DFT results

Task: estimate the PBE0-D3(BJ)//ωB97X-D3(BJ) result for the loss of Br⁻ from SOBr on gas-phase electron attachment to leave neutral SO (remark: not checked against measurements).
Answer: reaction threshold energy from thermochemistry at 0 K -1.35 eV

Task: estimate the r2SCAN on r2SCAN+rVV10 geometries result for a Ga atom (bonded to 3 C) of gaseous triethylgallium (GaEt3) (in the isolated-molecule limit).
Answer: ground-state Bader charge of Ga 1.21 e and Bader charge on Ga in the core-hole state, including the charge of the hole 1.46 e

Task: estimate the PBEsol on HSE06 geometries result for an oxygen vacancy complexed with an oxygen vacancy in m-hafnia (charge -3, spin 1/2, on the O site with 4 Hf at a mean 2.20 Å and the O site with 4 Hf at a mean 2.20 Å, about Ci symmetry, nucleus: O with 3 Hf at 1.99 to 2.38 Å, 4.67 Å from the atom with the most spin, mean of 2 alike).
Answer: isotropic hyperfine interaction with the oxygen-17 nucleus -4.16 MHz, uniaxial hyperfine constant b of the oxygen-17 nucleus (A∥ = a + 2b) -0.41 MHz, quadrupolar coupling constant χ of oxygen-17 -0.42 MHz and spin density integrated over the atom's Voronoi cell 0.004 electrons

Q: What does rev-vdW-DF2 give for SiH4 on Mo(111) (remark: some starts fell apart, so it may be short-lived)?
A: The vibrational zero-point energy change accompanying adsorption is -0.04 eV, the Bader charge on the adsorbate (net) is -0.66 e, the Δφ on adsorption at 1.2 nm² per adsorbate is 0.30 eV and the maximum harmonic vibrational wavenumber of the adsorbate is 2082 1/cm.